Computed values

1. InTa7O19 (P-6c2): r²SCAN r2SCAN band gap before spin-orbit correction 2.66 eV
2. BiCmBr6 (C2): r²SCAN+rVV10 mean Bader basin volume V_Bader of Bi 21.7 Å³, mean Bader volume per curium atom 20.1 Å³, mean Bader basin volume V_Bader of Br 39.8 Å³
3. Rb2PtH6 (Fm-3m): r²SCAN E_above_hull 0.0 meV/atom, cohesive energy of the solid 2.83 eV/atom, mass density 4.02 g cm⁻³, ΔEf with SOC -0.476 eV/atom
4. LaCo6Ge4 (P-6m2): r²SCAN La 5d contribution to N(EF) in states per eV per La atom 0.27, La 4f contribution to N(EF) in states per eV per La atom 0.052, Co 3d contribution to N(EF) in states per eV per Co atom 0.64, Ge 4s contribution to N(EF) in states per eV per Ge atom 0.022, Ge 4p contribution to N(EF) in states per eV per Ge atom 0.15
5. Sc4Co2Rh (R-3m): r²SCAN DOS at the Fermi level 0.34 per eV per atom
6. Ca2CuO3 (Immm): r²SCAN elastic stiffness C11 192 GPa, elastic stiffness C12 38.9 GPa, elastic stiffness C13 49.7 GPa, elastic stiffness C22 282 GPa, elastic stiffness C23 123 GPa, elastic stiffness C33 275 GPa
7. CsLiThO3 (Cmcm): r²SCAN number of 5p electrons per cesium atom in filled states 5.9, cesium 5p band centre (filled states only, valence band top at zero) -7.47 eV, number of 6d electrons per thorium atom in filled states 1.5, thorium 6d band centre (filled states only, valence band top at zero) -2.20 eV, number of 5f electrons per thorium atom in filled states 0.7, thorium 5f band centre (filled states only, valence band top at zero) -1.06 eV
8. Zr3Rh2CuAl3 (P-62m): r²SCAN principal component of the electric field gradient at the zirconium site 5.72 ×10²¹ V/m², asymmetry parameter of the electric field gradient at Zr 0.09, Zr quadrupolar coupling constant CQ (absolute value) 24.4 MHz, highest NQR transition frequency for Zr 7.29 MHz, principal component of the electric field gradient at the rhodium site 17.6 ×10²¹ V/m², asymmetry parameter of the electric field gradient at Rh 0.00
9. kurgantaite (SrCaB5O9Cl·H2O): r²SCAN elastic stiffness C45 -2.5 GPa, elastic stiffness C46 -5.2 GPa, elastic stiffness C56 7.7 GPa
10. Rb3HoTm2S6 (C2/m): r²SCAN+rVV10 shifted to the HSE06 gap (remark: 4f levels left out) direct optical absorption onset E_onset at 1 μm⁻¹ 3.98 eV, calculated absorption onset relative to the band gap 0.75 eV, direct optical absorption onset E_onset at 10 μm⁻¹ 4.03 eV, coefficient of direct absorption for 589 nm light 0.00 per μm, theoretical maximum power conversion efficiency of a 0.5 μm thick solar cell from direct absorption 0.0 %
11. C10H18N2O2 (P-1): r²SCAN+rVV10 elastic stiffness C11 17.2 GPa, elastic stiffness C12 6.1 GPa, elastic stiffness C13 9.1 GPa, elastic stiffness C22 21.0 GPa, elastic stiffness C23 9.3 GPa, elastic stiffness C33 24.3 GPa
12. C9H3BCl4F2N2 (P-1): r²SCAN+rVV10 avg. Bader charge (C) 0.28 e, avg. Bader charge (H) 0.15 e, avg. Bader charge (B) 2.43 e, avg. Bader charge (N) -1.50 e, avg. Bader charge (Cl) -0.17 e, avg. Bader charge (F) -0.86 e